Calculated properties

Q: What does PBEsol ΔSCF on r2SCAN+rVV10 geometries give for an N atom (in C12H31MoN4; bonded to H, 2 C and Mo; donating an H bond to O) of reacted Mo(NtBu)2(NMe2)2 (turned into C12H31MoN4 (with H from the slab, on O)) on OH/H-terminated Si(100)-(2×1) (one of each per dimer, all OH on the same side of the dimer row) (areal coverage of 0.42 per square nanometer) (remark: its lab check passed, but had no case like this; the surface is metastable, as it has a lower form; other products may be lower)?
A: The core-level N 1s binding energy (from the vacuum level of the adsorbate-free surface, calibrated to one measured line) is 404.45 eV.

Task: estimate the HSE06 at r2SCAN's lattice result for N replacing O next to Si replacing Hf in ferroelectric orthorhombic hafnium oxide (charge -1, at a 4-fold site of O, C1 symmetry, local vibrational mode: the highest of 3) (remark: its lab check passed, but had no case like this; the structure may be metastable in r2SCAN).
Answer: harmonic wavenumber 888 cm-1

Q: What does DD-PBE0 on HSE06 geometries give for Hf replacing Al next to Hf replacing Al in w-aluminum nitride (charge -1, spin 1/2, about Cs symmetry, nucleus: Al with 4 N at 1.85 to 1.91 Å, 3.34 Å from the atom with the most spin, mean of 2 alike) (remark: the sign means little, as η is near 1)?
A: The quadrupole coupling eQVzz/h of ²⁷Al is -3.17 MHz.

Task: estimate the ωB97X-D3(BJ) result for the transition state of the gas-phase ligand exchange AlH(C2H5)2 + SiH4 → AlH2(C2H5) + SiH3CH2CH3 (singlet path).
Answer: magnitude of the imaginary frequency 369 cm-1, Al-Si distance (additional bond between the two reactants) 2.61 Å, Al-Si Mayer bond order (additional bond between the two reactants) 0.33 and total Hirshfeld charge on the first reactant's atoms 0.05 e